Simulation summary

At the LAK level, the (010) face of Ir2Se3 (iridium(III) selenide) (Pbcn, No. 60) (6.3 Å film) shows a calculated band-gap energy of 0.00 eV.
At the DFT-PBEsol level, monoclinic InGaO3(100) (6.4 Å film) shows an E_vac − E_CBM of 4.85 eV.
According to DFT (r2SCAN), a (100)-oriented film of NaAlSi (about 8 Å thick, with Sn for the outermost Al) has a mean density of states in a window of roughly ±0.2 eV centred on EF of 0.148 states/eV per atom.
According to DFT-PBE, the (010) surface of FeSb2 (Pnnm) (6.5 Å film) has an average nearest-neighbor distance of 2.552 Å, a height difference between the highest and lowest nuclei in the film of 5.272 Å and a separation of the closest pair of atoms of 2.542 Å.
At the DFT (r2SCAN) level, Zn3CdTe4 (Pm-3m, No. 221) (remark: doubtful: the cell and its end members may not have kept one structure) shows a CdTe–ZnTe mixing energy (Fm-3m endmembers as reference) of 28.95 meV atom⁻¹.
According to DFT-PBE, a neutral Ti vacancy (site 2 of 2) in Ti4InAlC2 (P-6m2) (32-atom cell) has an average outward movement of the atoms coordinating the defect site of 0.090 Å and a largest displacement of a host atom of 0.090 Å.
According to DFT (LDA), SnGe3 (Cm) has a mean density of states in a window of roughly ±0.4 eV centred on EF of 0.065 states/eV per atom.
At the DFT-PBE level, the neutral C interstitial in NbMoN2 (P-6m2, No. 187) (36-atom cell, from the pure elements) shows a formation energy of 3.56 eV.
According to PBE+D3(BJ), a sheet of InGaSe2 (R3m) (1 layer) has a calculated band-gap energy of 1.65 eV.
According to HSEsol, Ge2BiSbTe5(010) (Cm, No. 8) (12.1 Å film) has an E_vac − E_VBM of 4.99 eV.
According to PET-MAD-S 1.6 (machine-learned potential), Zn2Hg2S3Se (Pmm2, No. 25) has a Hill shear modulus of 21.10 GPa, a VRH Young's modulus of 56.81 GPa, an ω_max(Γ) of the simulation cell of 295.8 cm^-1, a polycrystalline Poisson's ratio ν (Hill average) of 0.346, a polycrystalline longitudinal sound velocity of 3.783 km s⁻¹ and a shear sound speed (polycrystalline) of 1.835 km s⁻¹.
At the DFT-PBEsol level, a (100)-oriented film of Na2Au3 (about 7 Å thick, with Ag for the outermost Au) shows a work function of 3.77 eV.
According to r²SCAN+D3(BJ), Br substituting for Se (site 3 of 3) in Ga4Se3S (Pm) (1 in 12) has a unit cell dimension a of 6.448 Å, a b lattice parameter of 3.718 Å, a c of 8.201 Å, a mean distance between the dopant and its 3 nearest neighbours of 2.637 Å and a per-atom volume change ΔV/V0 of -0.034 %.
At the revPBE level, Cd-site Sb (site 4 of 4) in MgCd4ZnTe6 (Cm, No. 8) (1 in 12) shows a total spin moment per cell of 1 μB and a maximum local spin moment of 0.624 μB.
At the DFT (r2SCAN) level, LaIrNiAs2(100) (P4/nmm, No. 129) (6.5 Å film) shows a calculated band-gap energy of 0.00 eV.
According to DFT-PBEsol, TaNbN2 (Imm2, No. 44) has a mean atomic volume of 10.6 Å^3/atom.